DFT results

We ran r2SCAN on a (11-20)-oriented surface of La4InGa3 intermetallic (R-3m) (5.3 Å film) (remark: doubtful: the cells may differ in a second way, such as a distortion that only some of them made, so their differences needn't come from the stated change) and found that its density of states within about 0.2 eV of the Fermi level is 0.846 states/eV per atom. We ran r2SCAN on TaRhNiCu intermetallic (I-4m2) and found that its density of states within about 0.2 eV of the Fermi level is 0.437 states/eV per atom and its mean Fermi velocity is 4.861 10⁵ m/s. When a (0001)-oriented surface of gold antimonide (Au2Sb) (P63/mmc) (17.1 Å film) is calculated with LDA, the density of states within about 0.2 eV of the Fermi level is 0.478 states/eV per atom. When a (100)-oriented surface of LaCuZnGa2 intermetallic (I-4m2) (4.3 Å film) is calculated with r2SCAN+SOC, the density of states within about 0.2 eV of the Fermi level is 0.798 states/eV per atom. When a (11-20)-oriented surface of Cu3Sn intermetallic (P63/mmc) (8.2 Å film) is calculated with r2SCAN+SOC, the density of states within about 0.2 eV of the Fermi level is 0.397 states/eV per atom. We ran PBEsol on a (111)-cut slab of francium tungsten bromide (Fr2WBr6) (about 12 Å thick (on the ordered crystal's own axes)) and found that its density of states within about 0.2 eV of the Fermi level is 1.362 states/eV per atom. When a (010)-oriented surface of zirconium niobium silicide (ZrNbSi) (Pnma) (3.6 Å film) is calculated with PBEsol, the density of states within about 0.2 eV of the Fermi level is 0.843 states/eV per atom. We ran HSE06 on palladium silver telluride (Pd3AgTe) (P21/m) and found that its density of states within about 0.2 eV of the Fermi level is 0.274 states/eV per atom. When a (10-10)-oriented surface of yttrium nickel aluminum germanide (Y3NiAl3Ge2) (P-62m) (6.0 Å film) is calculated with vdW-DF, the density of states within about 0.2 eV of the Fermi level is 0.384 states/eV per atom. We ran r2SCAN on a (100)-cut slab of cerium copper silicide (CeCu2Si2) (about 8 Å thick, with La for the outermost Ce) and found that its density of states within about 0.2 eV of the Fermi level is 0.704 states/eV per atom. When a (110)-cut slab of TiV2 intermetallic (about 9 Å thick, with Zr for the outermost Ti) is calculated with PBEsol, the density of states within about 0.2 eV of the Fermi level is 1.634 states/eV per atom. When a (100)-oriented surface of Ca6ZnAl intermetallic (I4/mmm) (7.9 Å film) is calculated with r2SCAN (remark: doubtful), the density of states within about 0.2 eV of the Fermi level is 0.976 states/eV per atom. When a sheet of TaSn2S4Se2 (Cm) (1 layer) is calculated with vdW-DF-cx, the density of states within about 0.2 eV of the Fermi level is 0.199 states/eV per atom. When the (11-20) surface of LaYGa2Al2 (P-3m1) (8.6 Å film) is calculated with HSE06, the density of states within about 0.2 eV of the Fermi level is 0.428 states/eV per atom. We ran r2SCAN+SOC on barium germanide (Ba3Ge4) (Immm) and found that its density of states within about 0.2 eV of the Fermi level is 0.491 states/eV per atom. We ran r2SCAN on a (100) film of Y2Ni2Sn (about 7 Å thick (on the ordered crystal's own axes), with Pt for the outermost Ni) and found that its density of states within about 0.2 eV of the Fermi level is 0.559 states/eV per atom.